orthorhombic Al₃CaCuGe₂La₂ (Amm2, #38)
functional: AM05
ΔEf: -0.56 eV per atom

orthorhombic PbSi (Iba2, #45)
functional: SCAN+rVV10
density of states within about 0.2 eV of the Fermi energy: 0.255 states/eV per atom

CaCu5-type Pt₅Sr, (10-10) in-plane biaxial strain of +2.4%, no out-of-plane cell relaxation
functional: HSE06
theoretical Eg: 0.00 eV

tetragonal ordered CdSn₀.₅Ge₀.₅N₂ (I-4, #82), at the lattice parameters of Zn₂SnGeN₄
functional: PET-MAD-S 1.6 (machine-learned potential)
remark: without LO-TO splitting
highest optical phonon frequency at Γ: 869 cm⁻¹

AlGaTe3 (P21/m)
functional: LDA
theoretical minimum direct energy gap: 0.547 eV

Rb4Pt2S2TeSe (Cm)
functional: r²SCAN
remark: doubtful
effective mass of electrons: 0.63 mₑ

tetragonal Au₄La (I4/mmm, #139)
functional: mBEEF
theoretical Eg: 0.00 eV

wurtzite beryllium sulfide (P6₃mc, #186), pressure: 1.5 GPa
functional: PBEsol
lowest zone-centre optic mode frequency (negative when imaginary): 155.3 cm⁻¹
orientation-averaged phonon thermal conductivity at 300 K: 170.9 W/m-K
lattice thermal conductivity κ⊥ (normal to c) at 300 K: 176.8 W/m-K
κph ∥ c at 300 K: 159.3 W/m-K
Tr(κL)/3 at 300 K with zero isotopic mass variance: 189.1 W/m-K